Crystal	Symmetry	Case	Method	HSE06 refractive index at 214 nm	Δn at 214 nm (HSE06 bands)
Na$_{2}$MnO$_{3}$	C2/m	wavelength: 214	DFT-HSE06	1.96	0.332